Relaxed structures from a DFT study of a Si vacancy near the interface of nitrided SiO2 on the polar faces of 4H-SiC

They can include metastable forms and reference structures, such as a clean host or a free molecule. Learned potentials proposed many of the starting structures, and made any amorphous part.

A periodic cell (C83H3N13O62Si121, charge +1, net moment 1 μB), relaxed in r2SCAN:
282
Lattice="11.0972 0 0 -0.4268 11.089 0 -0.4669 -0.38 26.8402" pbc="T T T"
C 7.984 0.706 0.538
C 2.026 2.066 0.713
C 3.285 7.291 0.689
C 0.208 7.951 0.656
C 10.129 2.946 0.791
C 6.338 6.517 0.752
N 5.005 1.381 0.927
C 1.215 5.063 0.861
N 8.367 8.788 0.86
N 5.402 9.57 0.863
N 2.45 10.256 0.94
N 10.544 10.982 0.871
N 7.094 3.611 0.975
N 4.193 4.287 0.98
N 9.247 5.827 1.004
Si 10.044 9.294 1.241
Si 7.102 10.011 1.234
Si 1.575 0.331 1.344
Si 9.73 1.141 1.289
Si 6.682 1.904 1.346
Si 5.024 7.857 1.272
Si 1.991 8.556 1.316
Si 3.756 2.591 1.36
Si 0.762 3.338 1.419
Si 8.776 4.138 1.425
Si 5.842 4.78 1.435
Si 2.943 5.519 1.421
Si -0.16 6.257 1.449
Si 8.046 7.081 1.388
Si 4.139 10.762 1.355
C 10.126 9.242 3.141
C 1.574 0.381 3.243
C 9.688 1.134 3.201
C 6.713 1.857 3.243
C 4.988 7.778 3.198
C 1.987 8.502 3.22
C 7.132 10.028 3.173
C 3.713 2.591 3.265
C 0.743 3.343 3.293
C 8.833 4.089 3.3
C 5.859 4.832 3.308
C 2.881 5.568 3.294
C -0.122 6.299 3.307
C 7.98 7.065 3.271
C 4.144 10.735 3.251
Si 6.695 8.301 3.845
Si 0.696 9.737 3.834
Si 8.854 10.474 3.801
Si 6.286 0.138 3.869
Si 3.283 0.865 3.885
Si 0.299 1.612 3.872
Si 8.414 2.347 3.881
Si 5.43 3.089 3.896
Si 2.454 3.833 3.908
Si 10.545 4.577 3.914
Si 7.564 5.337 3.914
Si 4.583 6.066 3.899
Si 1.589 6.792 3.895
Si 9.694 7.568 3.866
Si 3.698 9.011 3.855
C 8.99 10.338 5.741
C 6.318 0.118 5.782
C 3.268 0.842 5.79
C 0.303 1.628 5.772
C 8.438 2.314 5.785
C 5.441 3.089 5.792
C 2.449 3.839 5.796
C 10.543 4.625 5.803
C 7.592 5.354 5.805
C 4.58 6.066 5.792
C 1.587 6.796 5.792
C 9.735 7.758 5.783
C 6.677 8.284 5.763
C 3.659 9.012 5.774
C 0.512 9.688 5.765
C 10.11 9.269 6.033
Si 1.522 0.339 6.381
Si 9.73 1.047 6.376
Si 6.722 1.849 6.41
Si 3.72 2.59 6.404
Si 0.732 3.364 6.398
Si 8.848 4.08 6.398
Si 5.866 4.838 6.413
Si 2.875 5.568 6.407
Si -0.137 6.391 6.394
Si 8.012 7.115 6.398
Si 4.969 7.791 6.407
Si 1.924 8.524 6.405
Si 7.196 9.966 6.386
Si 4.15 10.719 6.404
C 1.561 0.333 8.276
C 9.704 1.05 8.271
C 6.715 1.858 8.306
C 3.728 2.597 8.287
C 0.73 3.349 8.284
C 8.834 4.078 8.277
C 5.858 4.831 8.306
C 2.872 5.572 8.291
C -0.155 6.363 8.286
C 8.015 7.074 8.306
C 4.983 7.788 8.306
C 1.958 8.536 8.319
C 7.183 9.988 8.296
C 4.155 10.725 8.307
Si 7.991 0.629 8.941
Si 5.003 1.368 8.94
Si 2.025 2.081 8.887
Si 10.103 2.825 8.869
Si 7.135 3.592 8.936
Si 4.144 4.331 8.944
Si 1.161 5.116 8.893
Si 9.269 5.8 8.937
Si 6.272 6.56 8.944
Si 5.435 9.491 8.949
Si -0.108 -0.107 9.002
Si 3.273 7.284 8.959
Si 0.289 8.03 9.027
Si 8.415 8.769 9.007
Si 2.44 10.24 8.96
C 2.043 2.067 10.748
C 10.087 2.829 10.717
C 7.992 0.635 10.837
C 4.995 1.37 10.835
C 7.14 3.599 10.831
C 1.161 5.113 10.753
C 9.274 5.8 10.839
C 6.28 6.551 10.838
C 5.425 9.489 10.848
C -0.106 -0.102 10.874
C 4.146 4.334 10.854
C 3.279 7.278 10.864
C 0.279 8.022 10.901
C 8.425 8.782 10.868
C 2.43 10.233 10.87
Si 0.732 3.336 11.16
Si 8.865 4.06 11.448
Si 1.605 0.399 11.525
Si 9.703 1.149 11.46
Si 6.7 1.878 11.452
Si 3.707 2.604 11.467
Si 5.866 4.824 11.484
Si 2.845 5.545 11.497
Si -0.124 6.267 11.515
Si 7.992 7.037 11.458
Si 4.99 7.756 11.502
Si 1.998 8.505 11.512
Si 10.123 9.283 11.532
Si 7.119 10.011 11.479
Si 4.149 10.732 11.473
C 0.735 3.332 12.884
C 6.686 1.888 13.318
C 8.002 7.06 13.316
C 9.728 1.173 13.351
C 3.69 2.615 13.374
C 8.904 4.051 13.366
C 5.907 4.836 13.397
C 2.827 5.508 13.432
C 4.971 7.727 13.42
C 1.972 8.491 13.387
C 10.116 9.317 13.418
C 7.114 10.013 13.359
C 4.142 10.716 13.361
C 1.597 0.419 13.506
C -0.126 6.254 13.459
Si 0.363 1.843 13.915
Si 8.406 2.363 13.944
Si 2.216 3.74 13.899
Si -0.372 4.383 13.92
Si 7.664 5.331 13.941
Si 3.689 8.988 13.947
Si 6.258 0.167 13.966
Si 3.34 0.893 14.021
Si 5.424 3.133 14.002
Si 9.678 7.584 13.985
Si 6.7 8.265 13.989
Si 8.805 10.559 13.974
Si 4.554 5.966 14.065
Si 1.572 6.736 14.102
Si 0.726 9.748 14.1
C 0.741 3.302 15.207
H 6.709 8.257 15.469
O 3.642 0.975 15.642
O 8.39 2.198 15.581
O 7.958 5.454 15.552
O 3.493 8.948 15.567
O 8.554 10.747 15.603
N 6.303 0.418 15.705
O 4.552 5.686 15.702
N 9.505 7.781 15.689
N 5.377 3.111 15.759
N 0.744 9.431 15.839
N 1.641 6.8 15.874
Si 7.923 0.763 16.22
Si 5.059 1.474 16.312
H 0.728 3.275 16.296
Si 2.143 8.44 16.318
Si 8.991 6.321 16.453
Si 5.012 4.504 16.747
O 10.367 5.447 16.703
Si -0.619 8.781 16.723
Si 0.619 6.256 17.193
O 6.128 5.18 17.718
O 0.038 7.686 17.736
O 7.913 0.878 17.794
O 3.913 3.937 17.836
O 8.229 6.774 17.77
O 2.606 8.419 17.84
O 9.759 9.695 17.842
O 4.91 1.528 17.924
Si 6.877 6.352 18.541
O 1.169 5.654 18.613
O 5.96 7.679 18.7
O 0.287 0.652 18.835
Si 3.997 2.601 18.769
O 2.519 1.993 18.98
Si 10.014 10.476 19.234
Si 7.622 0.39 19.302
O 6.031 10.343 19.339
Si 2.475 8.855 19.379
O 2.08 10.422 19.378
Si 1.727 0.741 19.582
O 9.007 -0.235 19.805
Si 5.541 8.838 19.757
O 7.439 5.805 19.944
Si 0.69 6.372 20.034
O 3.952 8.777 20.015
O 10.149 6.213 20.121
O 1.435 7.834 20.102
O 7.411 1.741 20.156
O 4.635 2.828 20.225
O -0.373 9.805 20.566
Si 8.81 5.523 20.762
O 8.932 3.896 20.883
O 1.42 0.86 21.182
O 6.238 8.441 21.153
Si 7.923 2.714 21.36
O 1.209 5.64 21.387
Si 5.131 2.622 21.748
Si 0.212 10.667 21.837
O 6.551 3.386 21.925
O 5.43 1.074 22.148
O 8.574 6.156 22.22
O 7.588 10.431 22.166
O 8.66 1.838 22.511
Si 6.604 9.207 22.513
O 10.526 0.034 22.782
O 3.983 3.121 22.755
O 1.264 9.897 22.802
Si 8.972 0.326 23.005
Si 1.3 5.777 22.991
O 5.301 9.809 23.25
O 2.35 6.921 23.441
Si 5.273 0.239 23.526
Si 7.728 6.618 23.494
O 7.334 8.171 23.471
O 1.831 4.373 23.56
O 6.398 5.708 23.664
O -0.1 6.124 23.71
O 3.714 0.227 23.871
Si 3.187 3.662 24.041
Si 2.036 10.354 24.159
O 8.623 0.012 24.575
O 4.592 7.319 24.701
O 6.135 0.871 24.77
O 4.203 4.679 24.786
Si 5.298 5.862 24.826
O 8.637 6.533 24.811
Si 2.993 7.523 24.785
O 2.572 9.057 24.939
O 1.506 0.128 25.13
O 2.653 2.533 25.073
Si 10.13 6.048 25.072
O -0.055 2.156 25.204
O 8.265 2.373 25.346
Si 7.595 0.871 25.5
O 9.988 4.47 25.455
Si 1.424 1.653 25.672
Si 9.733 2.913 25.808
O 2.529 6.695 26.116
O -0.268 7.136 26.096
O 6.133 5.859 26.207
H 0.795 4.687 26.61

A periodic cell (C83H3N13O62Si121, charge -1, net moment 1 μB), relaxed in r2SCAN:
282
Lattice="11.0972 0 0 -0.4268 11.089 0 -0.4669 -0.38 26.8402" pbc="T T T"
C 7.993 0.694 0.542
C 2.036 2.055 0.715
C 3.294 7.282 0.697
C 0.217 7.939 0.665
C 10.137 2.933 0.795
C 6.343 6.508 0.758
N 5.014 1.37 0.925
C 1.221 5.052 0.862
N 8.378 8.774 0.861
N 5.412 9.556 0.862
N 2.459 10.244 0.937
N 10.555 10.968 0.871
N 7.102 3.599 0.972
N 4.2 4.277 0.974
N 9.255 5.814 1
Si 9.741 1.126 1.305
Si 5.032 7.845 1.292
Si 2 8.545 1.331
Si 10.053 9.281 1.259
Si 7.111 9.994 1.251
Si 1.585 0.318 1.359
Si 6.69 1.893 1.359
Si 3.767 2.581 1.371
Si 0.771 3.328 1.431
Si 8.784 4.126 1.437
Si 5.849 4.768 1.444
Si 2.95 5.508 1.432
Si 8.054 7.068 1.401
Si 4.149 10.75 1.368
Si -0.153 6.246 1.463
C 10.136 9.229 3.148
C 1.586 0.371 3.245
C 9.7 1.119 3.204
C 6.726 1.842 3.245
C 4.996 7.766 3.202
C 1.994 8.492 3.223
C 7.143 10.013 3.176
C 3.723 2.581 3.264
C 0.753 3.332 3.294
C 8.842 4.073 3.3
C 5.866 4.818 3.307
C 2.888 5.558 3.295
C -0.115 6.288 3.31
C 7.987 7.049 3.273
C 4.157 10.723 3.25
Si 8.866 10.46 3.82
Si 6.299 0.122 3.885
Si 3.298 0.854 3.896
Si 0.312 1.601 3.889
Si 8.427 2.33 3.897
Si 5.442 3.075 3.907
Si 2.463 3.822 3.92
Si 10.553 4.566 3.928
Si 7.572 5.319 3.925
Si 4.59 6.054 3.913
Si 1.594 6.784 3.913
Si 9.698 7.555 3.886
Si 6.703 8.286 3.864
Si 3.706 9 3.871
Si 0.706 9.729 3.855
C 9.004 10.321 5.746
C 6.338 0.098 5.786
C 3.291 0.835 5.784
C 0.318 1.62 5.776
C 8.456 2.29 5.79
C 5.457 3.07 5.792
C 2.459 3.83 5.799
C 10.549 4.612 5.8
C 7.596 5.326 5.8
C 4.585 6.053 5.795
C 1.588 6.79 5.793
C 9.733 7.744 5.79
C 6.682 8.265 5.767
C 3.667 9.003 5.771
C 0.522 9.684 5.773
C 10.121 9.253 6.035
Si 1.55 0.346 6.408
Si 9.755 1.022 6.411
Si 6.742 1.827 6.424
Si 3.734 2.583 6.416
Si 0.739 3.358 6.416
Si 8.858 4.059 6.411
Si 5.87 4.819 6.426
Si 2.874 5.565 6.42
Si -0.136 6.382 6.427
Si 8.001 7.082 6.427
Si 4.971 7.781 6.423
Si 1.93 8.519 6.439
Si 7.218 9.94 6.42
Si 4.168 10.706 6.415
C 1.655 0.419 8.272
C 9.764 1.001 8.289
C 6.747 1.825 8.311
C 3.758 2.61 8.289
C 0.739 3.364 8.291
C 8.845 4.046 8.278
C 5.841 4.797 8.309
C 2.864 5.577 8.293
C -0.172 6.396 8.281
C 7.925 6.971 8.304
C 4.966 7.774 8.311
C 1.924 8.547 8.311
C 7.232 9.927 8.311
C 4.186 10.714 8.308
Si 8.047 0.572 8.939
Si 5.022 1.358 8.935
Si 2.055 2.11 8.881
Si 10.12 2.786 8.864
Si 7.142 3.57 8.931
Si 4.138 4.333 8.94
Si 1.127 5.165 8.878
Si 9.263 5.792 8.913
Si 6.241 6.526 8.936
Si 3.222 7.314 8.94
Si 5.473 9.473 8.942
Si 2.447 10.24 8.934
Si -0.014 8.316 8.955
Si 8.534 8.615 8.988
Si -0.382 10.869 8.998
C 2.046 2.09 10.748
C 10.084 2.839 10.717
C 1.145 5.136 10.745
C 7.999 0.628 10.843
C 4.996 1.374 10.834
C 7.134 3.598 10.83
C 9.254 5.808 10.827
C 6.26 6.548 10.839
C 5.415 9.491 10.847
C -0.099 -0.066 10.909
C 4.137 4.343 10.854
C 3.253 7.295 10.855
C 0.228 8.074 10.874
C 8.398 8.78 10.893
C 2.422 10.251 10.86
Si 0.728 3.356 11.144
Si 6.706 1.872 11.441
Si 8.862 4.072 11.43
Si 1.594 0.418 11.518
Si 9.716 1.158 11.456
Si 3.704 2.612 11.458
Si 5.858 4.827 11.475
Si 2.828 5.563 11.476
Si -0.144 6.317 11.465
Si 7.974 7.052 11.452
Si 4.97 7.761 11.482
Si 1.95 8.524 11.468
Si 10.098 9.311 11.53
Si 7.114 9.998 11.472
Si 4.137 10.734 11.457
C 0.728 3.344 12.873
C 6.68 1.893 13.318
C 7.985 7.062 13.323
C 9.716 1.189 13.363
C 3.684 2.624 13.375
C 8.894 4.062 13.36
C 5.896 4.84 13.398
C 2.815 5.52 13.424
C -0.141 6.273 13.442
C 4.955 7.734 13.414
C 1.952 8.505 13.373
C 10.096 9.334 13.437
C 7.1 10.022 13.367
C 4.13 10.725 13.358
C 1.592 0.435 13.517
Si 0.353 1.857 13.907
Si 8.399 2.375 13.938
Si 2.207 3.754 13.886
Si -0.38 4.403 13.893
Si 7.654 5.337 13.934
Si 3.671 8.995 13.925
Si 6.247 0.17 13.956
Si 3.329 0.902 14.015
Si 5.416 3.138 13.989
Si 9.665 7.595 13.97
Si 6.684 8.272 13.98
Si 8.792 10.572 13.974
Si 4.541 5.976 14.05
Si 1.555 6.75 14.074
Si 0.709 9.763 14.088
C 0.733 3.325 15.196
H 6.686 8.254 15.464
O 3.631 0.984 15.646
O 8.369 2.218 15.585
O 7.946 5.447 15.557
O 3.482 8.953 15.556
O 8.542 10.76 15.614
N 6.29 0.424 15.707
O 4.542 5.696 15.7
N 9.501 7.775 15.691
N 5.367 3.118 15.758
N 0.734 9.441 15.844
N 1.626 6.807 15.866
Si 7.909 0.778 16.207
Si 5.05 1.48 16.3
H 0.719 3.303 16.286
Si 2.132 8.447 16.297
Si 8.984 6.318 16.442
Si 5.001 4.509 16.73
O 10.356 5.446 16.723
Si -0.624 8.777 16.712
Si 0.611 6.264 17.179
O 6.111 5.178 17.723
O 0.032 7.689 17.744
O 7.904 0.891 17.79
O 3.906 3.946 17.839
O 8.227 6.766 17.772
O 2.598 8.429 17.828
O 9.749 9.686 17.846
O 4.904 1.531 17.922
Si 6.873 6.347 18.53
O 1.166 5.66 18.608
O 5.961 7.679 18.701
O 0.288 0.65 18.828
Si 3.995 2.605 18.758
O 2.515 2 18.984
Si 10.009 10.476 19.223
Si 7.62 0.396 19.288
O 6.034 10.343 19.343
Si 2.472 8.857 19.363
O 2.082 10.427 19.39
Si 1.725 0.744 19.576
O 9.009 -0.217 19.803
Si 5.539 8.838 19.751
O 7.43 5.803 19.942
Si 0.686 6.379 20.02
O 3.95 8.778 20.005
O 10.143 6.215 20.121
O 1.435 7.84 20.1
O 7.401 1.741 20.155
O 4.63 2.823 20.222
O -0.381 9.81 20.564
Si 8.804 5.523 20.754
O 8.928 3.895 20.88
O 1.41 0.868 21.177
O 6.228 8.44 21.153
Si 7.917 2.712 21.355
O 1.2 5.648 21.381
Si 5.128 2.617 21.742
Si 0.208 10.673 21.831
O 6.547 3.386 21.922
O 5.438 1.072 22.149
O 8.57 6.15 22.216
O 7.597 10.419 22.16
O 8.653 1.832 22.505
Si 6.606 9.202 22.511
O 10.525 0.038 22.781
O 3.98 3.112 22.75
O 1.265 9.904 22.793
Si 8.969 0.322 23.006
Si 1.292 5.776 22.985
O 5.309 9.81 23.251
O 2.337 6.919 23.44
Si 5.281 0.24 23.531
O 1.832 4.368 23.54
Si 7.73 6.608 23.497
O 7.334 8.162 23.466
O 6.401 5.698 23.665
O -0.107 6.111 23.71
O 3.719 0.226 23.861
Si 3.183 3.657 24.036
Si 2.039 10.355 24.153
O 8.616 0 24.57
O 4.59 7.312 24.664
O 6.142 0.871 24.771
O 4.2 4.676 24.771
Si 5.296 5.858 24.825
O 8.642 6.527 24.808
Si 2.994 7.519 24.784
O 2.579 9.055 24.92
O 1.509 0.127 25.119
O 2.648 2.528 25.062
Si 10.133 6.037 25.084
O -0.049 2.149 25.204
O 8.276 2.357 25.343
O 9.987 4.456 25.445
Si 7.601 0.859 25.518
Si 1.427 1.647 25.684
Si 9.74 2.901 25.822
O 2.545 6.696 26.114
O -0.263 7.127 26.095
O 6.123 5.865 26.203
H 0.802 4.677 26.612

A periodic cell (C83H3N13O62Si121), relaxed in r2SCAN:
282
Lattice="11.0972 0 0 -0.4268 11.089 0 -0.4669 -0.38 26.8402" pbc="T T T"
C 7.973 0.697 0.539
C 2.014 2.054 0.722
C 3.269 7.284 0.698
C 0.194 7.942 0.667
C 10.117 2.936 0.796
C 6.323 6.509 0.752
N 4.992 1.373 0.927
C 1.201 5.052 0.864
N 8.355 8.778 0.861
N 5.386 9.561 0.859
N 2.433 10.246 0.944
N 10.532 10.97 0.876
N 7.082 3.603 0.973
N 4.178 4.278 0.979
N 9.235 5.816 1.003
Si 7.087 9.999 1.239
Si 9.719 1.13 1.301
Si 5.009 7.849 1.28
Si 1.973 8.548 1.334
Si 10.03 9.284 1.257
Si 1.559 0.317 1.363
Si 6.67 1.897 1.351
Si 3.744 2.582 1.37
Si 0.749 3.328 1.432
Si 8.765 4.128 1.433
Si 5.828 4.771 1.438
Si 2.928 5.51 1.43
Si 8.031 7.071 1.392
Si 4.123 10.753 1.362
Si -0.173 6.247 1.459
C 9.677 1.123 3.206
C 6.703 1.849 3.243
C 4.97 7.77 3.198
C 1.965 8.497 3.236
C 10.107 9.231 3.152
C 7.114 10.018 3.167
C 4.128 10.727 3.249
C 1.556 0.366 3.26
C 3.699 2.582 3.268
C 0.73 3.334 3.301
C 8.822 4.078 3.303
C 5.844 4.821 3.305
C 2.866 5.56 3.298
C -0.135 6.29 3.31
C 7.96 7.052 3.266
Si 6.678 8.291 3.847
Si 8.834 10.463 3.812
Si 6.27 0.13 3.869
Si 3.267 0.855 3.896
Si 0.286 1.602 3.89
Si 8.406 2.334 3.892
Si 5.418 3.079 3.901
Si 2.441 3.824 3.917
Si 10.534 4.572 3.927
Si 7.55 5.322 3.916
Si 4.569 6.058 3.904
Si 1.574 6.786 3.909
Si 9.673 7.555 3.872
Si 3.682 9.005 3.864
Si 0.665 9.724 3.878
C 8.956 10.32 5.738
C 6.298 0.117 5.772
C 3.255 0.835 5.792
C 0.293 1.619 5.784
C 8.437 2.298 5.793
C 5.433 3.078 5.791
C 2.441 3.833 5.801
C 10.537 4.624 5.812
C 7.576 5.329 5.798
C 4.569 6.058 5.792
C 1.574 6.795 5.8
C 9.699 7.739 5.77
C 6.662 8.274 5.757
C 3.648 9.009 5.774
C 0.469 9.672 5.83
C 10.017 9.23 6.119
Si 1.511 0.331 6.409
Si 9.726 1.016 6.401
Si 6.72 1.841 6.412
Si 3.713 2.584 6.41
Si 0.724 3.36 6.411
Si 8.845 4.068 6.405
Si 5.856 4.826 6.416
Si 2.864 5.566 6.415
Si -0.155 6.402 6.415
Si 7.992 7.085 6.39
Si 4.959 7.785 6.409
Si 1.914 8.522 6.429
Si 7.17 9.967 6.38
Si 4.141 10.718 6.407
C 1.607 0.366 8.288
C 9.751 0.987 8.291
C 6.736 1.855 8.304
C 3.744 2.605 8.29
C 0.736 3.366 8.292
C 8.854 4.069 8.278
C 5.858 4.822 8.305
C 2.876 5.577 8.295
C -0.151 6.44 8.3
C 7.99 7.04 8.286
C 4.992 7.783 8.302
C 2.01 8.542 8.325
C 7.151 9.988 8.278
C 4.17 10.734 8.307
Si 8.02 0.612 8.932
Si 5.02 1.371 8.937
Si 2.042 2.095 8.89
Si 10.122 2.79 8.867
Si 7.149 3.592 8.931
Si 4.148 4.333 8.942
Si 1.151 5.158 8.892
Si 9.286 5.814 8.925
Si 6.275 6.553 8.93
Si 8.407 8.757 8.891
Si 5.439 9.492 8.938
Si 3.285 7.292 8.957
Si 0.285 8.214 9.031
Si 2.465 10.253 8.955
Si -0.436 10.836 9.024
C 10.103 2.833 10.718
C 8.01 0.638 10.831
C 5.012 1.374 10.835
C 2.06 2.079 10.753
C 7.154 3.603 10.827
C 1.172 5.123 10.754
C 9.289 5.806 10.83
C 6.294 6.555 10.829
C 8.459 8.791 10.807
C 5.439 9.492 10.841
C -0.08 -0.085 10.904
C 4.159 4.34 10.854
C 3.294 7.284 10.866
C 0.3 8.032 10.918
C 2.447 10.241 10.873
Si 0.746 3.345 11.154
Si 6.719 1.879 11.442
Si 8.882 4.068 11.435
Si 8.014 7.054 11.426
Si 7.146 10.009 11.448
Si 1.619 0.408 11.528
Si 9.728 1.152 11.455
Si 3.722 2.61 11.463
Si 5.881 4.831 11.474
Si 2.857 5.553 11.491
Si -0.108 6.286 11.503
Si 5.005 7.761 11.491
Si 2.009 8.51 11.512
Si 10.144 9.293 11.523
Si 4.164 10.735 11.467
C 0.749 3.339 12.881
C 6.703 1.893 13.313
C 8.018 7.072 13.295
C 7.134 10.016 13.341
C 9.74 1.183 13.354
C 3.706 2.62 13.375
C 8.917 4.059 13.359
C 5.921 4.842 13.391
C 2.84 5.514 13.431
C 4.987 7.733 13.416
C 1.989 8.498 13.395
C 10.126 9.323 13.421
C 4.158 10.72 13.361
C 1.615 0.427 13.515
C -0.115 6.26 13.459
Si 0.376 1.85 13.912
Si 8.422 2.371 13.938
Si 2.23 3.746 13.895
Si -0.358 4.392 13.911
Si 7.679 5.342 13.922
Si 3.706 8.993 13.947
Si 6.276 0.169 13.951
Si 3.355 0.898 14.019
Si 5.44 3.137 13.992
Si 9.692 7.591 13.975
Si 6.718 8.273 13.971
Si 8.82 10.566 13.965
Si 4.568 5.972 14.056
Si 1.583 6.741 14.095
Si 0.738 9.755 14.095
C 0.753 3.311 15.204
O 7.963 5.468 15.539
H 6.732 8.264 15.452
O 3.657 0.979 15.644
O 8.4 2.208 15.58
O 3.512 8.947 15.572
O 8.565 10.751 15.6
N 6.318 0.419 15.697
O 4.566 5.689 15.698
N 9.518 7.784 15.686
N 5.393 3.114 15.755
N 0.757 9.435 15.842
N 1.648 6.801 15.875
Si 7.936 0.77 16.208
Si 5.077 1.476 16.302
H 0.741 3.286 16.294
Si 2.156 8.441 16.31
Si 8.998 6.328 16.443
Si 5.022 4.504 16.735
O 10.368 5.45 16.71
Si -0.607 8.782 16.716
Si 0.623 6.261 17.189
O 6.132 5.177 17.718
O 0.043 7.688 17.74
O 7.923 0.883 17.787
O 3.922 3.937 17.83
O 8.232 6.776 17.764
O 2.612 8.415 17.838
O 9.767 9.695 17.84
O 4.926 1.53 17.92
Si 6.88 6.354 18.53
O 1.168 5.656 18.615
O 5.96 7.68 18.693
O 0.287 0.658 18.835
Si 4.005 2.598 18.757
O 2.526 1.988 18.968
Si 10.015 10.478 19.228
Si 7.624 0.392 19.289
O 6.033 10.345 19.331
Si 2.477 8.853 19.373
O 2.078 10.42 19.375
Si 1.731 0.741 19.575
Si 5.543 8.84 19.749
O 9.007 -0.234 19.801
O 7.437 5.811 19.939
Si 0.687 6.375 20.031
O 3.955 8.781 20.013
O 10.145 6.217 20.123
O 1.438 7.836 20.104
O 7.409 1.739 20.151
O 4.628 2.823 20.222
O -0.374 9.811 20.564
Si 8.805 5.525 20.759
O 8.924 3.897 20.879
O 6.243 8.443 21.144
O 1.426 0.863 21.177
Si 7.915 2.713 21.355
O 1.198 5.642 21.388
Si 5.122 2.618 21.745
Si 0.211 10.675 21.833
O 6.542 3.385 21.919
O 5.426 1.071 22.145
O 8.564 6.151 22.22
O 7.594 10.427 22.164
O 8.649 1.838 22.508
Si 6.604 9.205 22.507
O 10.525 0.049 22.774
O 3.974 3.113 22.754
O 1.258 9.9 22.799
Si 8.969 0.328 23.006
Si 1.286 5.772 22.993
O 5.299 9.806 23.239
O 2.332 6.916 23.446
Si 5.271 0.235 23.524
O 1.82 4.364 23.55
Si 7.719 6.612 23.495
O 7.327 8.166 23.466
O 6.385 5.706 23.661
O -0.114 6.114 23.714
O 3.711 0.223 23.867
Si 3.174 3.654 24.04
Si 2.03 10.354 24.159
O 8.619 0.008 24.573
O 4.577 7.314 24.69
O 6.134 0.863 24.765
O 4.188 4.676 24.777
Si 5.284 5.858 24.824
O 8.626 6.526 24.81
Si 2.979 7.519 24.791
O 2.565 9.055 24.933
O 1.499 0.126 25.126
O 2.639 2.528 25.073
Si 10.118 6.04 25.081
O -0.064 2.151 25.209
O 8.258 2.364 25.346
Si 7.591 0.861 25.509
O 9.974 4.46 25.452
Si 1.413 1.647 25.684
Si 9.724 2.905 25.819
O 2.516 6.696 26.12
O -0.283 7.13 26.1
O 6.115 5.856 26.203
H 0.782 4.673 26.614
